First-principles data

rubidium palladium gold oxide Rb₅PdAuO₂ (P4/mmm, tetragonal) by r²SCAN+rVV10 → average atomic basin volume of rubidium from Bader analysis 30.2 Å^3, average atomic basin volume of palladium from Bader analysis 37.5 Å^3, average atomic basin volume of gold from Bader analysis 54.7 Å^3, average atomic basin volume of oxygen from Bader analysis 16.8 Å^3
intermetallic Zr₂Cr₃Ir (Cmcm, orthorhombic) by r2SCAN → average atomic basin volume of zirconium from Bader analysis 14.8 Å^3, average atomic basin volume of chromium from Bader analysis 14.5 Å^3, average atomic basin volume of iridium from Bader analysis 24.7 Å^3
intermetallic La₁₂Cu₅In (Immm, orthorhombic) by r2SCAN → average atomic basin volume of lanthanum from Bader analysis 30.5 Å^3, average atomic basin volume of copper from Bader analysis 25.8 Å^3, average atomic basin volume of indium from Bader analysis 45.1 Å^3
Ti4Ta2WMo2 (P-1) by r2SCAN → average atomic basin volume of titanium from Bader analysis 11.4 Å^3, average atomic basin volume of tantalum from Bader analysis 18.5 Å^3, average atomic basin volume of tungsten from Bader analysis 23.7 Å^3, average atomic basin volume of molybdenum from Bader analysis 21.5 Å^3
C12H12Cl4N2Pd (P-1) by r²SCAN+rVV10 → average atomic basin volume of nitrogen from Bader analysis 13.3 Å^3, average atomic basin volume of hydrogen from Bader analysis 5.2 Å^3, average atomic basin volume of palladium from Bader analysis 17.5 Å^3, average atomic basin volume of carbon from Bader analysis 9.9 Å^3, average atomic basin volume of chlorine from Bader analysis 31.1 Å^3
intermetallic CaMg₅Au₆ (P2/m, monoclinic) by r2SCAN → average atomic basin volume of calcium from Bader analysis 12.2 Å^3, average atomic basin volume of magnesium from Bader analysis 6.0 Å^3, average atomic basin volume of gold from Bader analysis 30.1 Å^3
intermetallic HfTi₂Ir₂In₃ (Amm2, orthorhombic) by r2SCAN → average atomic basin volume of hafnium from Bader analysis 13.7 Å^3, average atomic basin volume of titanium from Bader analysis 10.6 Å^3, average atomic basin volume of iridium from Bader analysis 23.5 Å^3, average atomic basin volume of indium from Bader analysis 21.7 Å^3
Nb3Rh3Pt2 (Pmmm) by r2SCAN → average atomic basin volume of niobium from Bader analysis 12.8 Å^3, average atomic basin volume of rhodium from Bader analysis 15.7 Å^3, average atomic basin volume of platinum from Bader analysis 18.6 Å^3
intermetallic Ba₃Pt₂Zn (Pnma, orthorhombic) by r2SCAN → average atomic basin volume of barium from Bader analysis 30.6 Å^3, average atomic basin volume of platinum from Bader analysis 38.3 Å^3, average atomic basin volume of zinc from Bader analysis 20.3 Å^3
L21 Cu2ZnAl (Fm-3m) by r2SCAN → average atomic basin volume of copper from Bader analysis 15.1 Å^3, average atomic basin volume of zinc from Bader analysis 12.3 Å^3, average atomic basin volume of aluminum from Bader analysis 8.0 Å^3
nickel zinc boride Ni₂₁Zn₂B₂₀ (I4/mmm, tetragonal) by r2SCAN → average atomic basin volume of nickel from Bader analysis 9.7 Å^3, average atomic basin volume of zinc from Bader analysis 11.7 Å^3, average atomic basin volume of boron from Bader analysis 6.7 Å^3
strontium magnesium palladium phosphide SrMgPd₅P₂ (P4/mmm, tetragonal) by r2SCAN → average atomic basin volume of strontium from Bader analysis 15.9 Å^3, average atomic basin volume of magnesium from Bader analysis 5.7 Å^3, average atomic basin volume of palladium from Bader analysis 18.5 Å^3, average atomic basin volume of phosphorus from Bader analysis 16.4 Å^3
silver zinc fluoride Ag₄ZnF₇ (C2/m, monoclinic) by r2SCAN → average atomic basin volume of silver from Bader analysis 16.9 Å^3, average atomic basin volume of zinc from Bader analysis 8.0 Å^3, average atomic basin volume of fluorine from Bader analysis 12.1 Å^3
FeCoGeSi (P2₁, monoclinic) by r2SCAN → average atomic basin volume of iron from Bader analysis 10.8 Å^3, average atomic basin volume of cobalt from Bader analysis 11.1 Å^3, average atomic basin volume of germanium from Bader analysis 12.7 Å^3, average atomic basin volume of silicon from Bader analysis 11.4 Å^3
intermetallic Ba₃Ag₃Ga₈ (Immm, orthorhombic) by r2SCAN → average atomic basin volume of barium from Bader analysis 25.4 Å^3, average atomic basin volume of silver from Bader analysis 23.5 Å^3, average atomic basin volume of gallium from Bader analysis 21.8 Å^3
BaSrGa2Si2 (P-3m1) by r2SCAN → average atomic basin volume of barium from Bader analysis 28.6 Å^3, average atomic basin volume of strontium from Bader analysis 20.2 Å^3, average atomic basin volume of gallium from Bader analysis 23.7 Å^3, average atomic basin volume of silicon from Bader analysis 27.7 Å^3
C₂H₁₀K₄N₂OPbSe₄ (P1̄, triclinic) by r²SCAN+rVV10 → average atomic basin volume of selenium from Bader analysis 42.8 Å^3
ScZnSn (P63/mmc) by r2SCAN → average atomic basin volume of scandium from Bader analysis 12.7 Å^3, average atomic basin volume of zinc from Bader analysis 18.0 Å^3, average atomic basin volume of tin from Bader analysis 31.1 Å^3
barium copper arsenide BaCu₈As₄ (I4/m, tetragonal) by r2SCAN → average atomic basin volume of barium from Bader analysis 26.7 Å^3, average atomic basin volume of copper from Bader analysis 12.6 Å^3, average atomic basin volume of arsenic from Bader analysis 21.6 Å^3
TlAsTeO₆ (P312, trigonal) by r2SCAN → average atomic basin volume of thallium from Bader analysis 32.2 Å^3, average atomic basin volume of arsenic from Bader analysis 6.1 Å^3, average atomic basin volume of tellurium from Bader analysis 8.9 Å^3, average atomic basin volume of oxygen from Bader analysis 14.8 Å^3
Nb13In3 (Amm2) by r2SCAN → average atomic basin volume of niobium from Bader analysis 18.1 Å^3, average atomic basin volume of indium from Bader analysis 21.4 Å^3
La₄As₂P (Cmcm, orthorhombic) by r²SCAN+rVV10 → average atomic basin volume of lanthanum from Bader analysis 26.2 Å^3, average atomic basin volume of arsenic from Bader analysis 34.4 Å^3, average atomic basin volume of phosphorus from Bader analysis 35.8 Å^3
Ba2Ca4Bi3F2 (I4/mmm) by r²SCAN+rVV10 → average atomic basin volume of barium from Bader analysis 33.2 Å^3, average atomic basin volume of calcium from Bader analysis 14.7 Å^3, average atomic basin volume of bismuth from Bader analysis 55.2 Å^3, average atomic basin volume of fluorine from Bader analysis 16.5 Å^3
C20H28Br2N8 (P-1) by r²SCAN+rVV10 → average atomic basin volume of carbon from Bader analysis 8.7 Å^3, average atomic basin volume of hydrogen from Bader analysis 6.4 Å^3, average atomic basin volume of nitrogen from Bader analysis 13.0 Å^3, average atomic basin volume of bromine from Bader analysis 35.6 Å^3
intermetallic Sr₂Ni₅Zn₅ (Pmmm, orthorhombic) by r2SCAN → average atomic basin volume of strontium from Bader analysis 17.4 Å^3, average atomic basin volume of nickel from Bader analysis 16.0 Å^3, average atomic basin volume of zinc from Bader analysis 14.8 Å^3
Cs2MgU2S6 (C2/m) by r²SCAN+rVV10 → average atomic basin volume of cesium from Bader analysis 37.0 Å^3, average atomic basin volume of magnesium from Bader analysis 6.2 Å^3, average atomic basin volume of uranium from Bader analysis 19.5 Å^3, average atomic basin volume of sulfur from Bader analysis 32.8 Å^3
intermetallic Ti₂TaIr₃ (Pmma, orthorhombic) by r2SCAN → average atomic basin volume of titanium from Bader analysis 8.9 Å^3, average atomic basin volume of tantalum from Bader analysis 12.9 Å^3, average atomic basin volume of iridium from Bader analysis 20.3 Å^3
cesium potassium scandium fluoride CsK₂ScF₆ (P2₁/c, monoclinic) by r2SCAN → average atomic basin volume of cesium from Bader analysis 36.4 Å^3, average atomic basin volume of potassium from Bader analysis 19.9 Å^3, average atomic basin volume of scandium from Bader analysis 8.1 Å^3, average atomic basin volume of fluorine from Bader analysis 17.4 Å^3
intermetallic Ta₂VMn₃ (P4/mmm, tetragonal) by r2SCAN → average atomic basin volume of tantalum from Bader analysis 14.2 Å^3, average atomic basin volume of vanadium from Bader analysis 10.4 Å^3, average atomic basin volume of manganese from Bader analysis 13.7 Å^3
calcium lanthanum yttrium sulfide CaLaY₂S₄ (P2/m, monoclinic) by r2SCAN → average atomic basin volume of calcium from Bader analysis 13.4 Å^3, average atomic basin volume of lanthanum from Bader analysis 22.2 Å^3, average atomic basin volume of yttrium from Bader analysis 15.5 Å^3, average atomic basin volume of sulfur from Bader analysis 28.6 Å^3
calcium silver phosphide Ca₃Ag₃P (Cmcm, orthorhombic) by r2SCAN → average atomic basin volume of calcium from Bader analysis 15.3 Å^3, average atomic basin volume of silver from Bader analysis 27.8 Å^3, average atomic basin volume of phosphorus from Bader analysis 42.1 Å^3
potassium copper zinc fluoride K₃CuZn₂F₉ (C2/m, monoclinic) by r²SCAN+U → average atomic basin volume of potassium from Bader analysis 17.5 Å^3, average atomic basin volume of copper from Bader analysis 8.5 Å^3, average atomic basin volume of zinc from Bader analysis 8.3 Å^3, average atomic basin volume of fluorine from Bader analysis 13.4 Å^3